DFT results

Q: What does PET-OMat-S (machine-learned potential) give for TaNbRu3Co3 (P4mm)?
A: The volume per atom is 13.5 Å³ per atom.